{"formula": "unpassivated clean GaN(10-10) surface", "case": "neutral In atom on Ga's site, 1.32 nm² cell", "xc": "r2SCAN+rVV10", "Bader charge of the In atom (in the top atomic layer) [e]": 1.48, "Bader charge of the In atom (in the second atomic layer) [e]": 1.58, "Bader charge of the In atom (in the third atomic layer) [e]": 1.55, "Bader charge of the In atom (in the fourth atomic layer) [e]": 1.58, "Bader charge of the In atom (in the sixth atomic layer) [e]": 1.58}
{"formula": "bare bixbyite In2O3(111)", "case": "top In atom (originally bonded to 5 O) carrying 3 Cl and 1 CH3CN (the surface has 3 H on its O atoms), 1.78 nm² cell", "xc": "r2SCAN+rVV10", "remark": "a state may be metastable", "QTAIM charge of the In atom [e]": 1.81, "net Bader charge of all ligands [e]": -1.78, "outward displacement of the In atom [Å]": 2.62, "shortest In–surface bond length [Å]": 2.14, "number of surface atoms still bonded to the In atom": 1}
{"formula": "InF3(01-12)", "case": "top In atom (originally bonded to 6 F) carrying 2 acac (the surface has 2 F fewer), 1.17 nm² cell", "xc": "r2SCAN+rVV10", "remark": "a state may be metastable; crowded by its periodic images", "QTAIM charge of the In atom [e]": 2.19, "net Bader charge of all ligands [e]": -1.22, "outward displacement of the In atom [Å]": 0.11, "shortest In–surface bond length [Å]": 2.06, "number of surface atoms still bonded to the In atom": 4}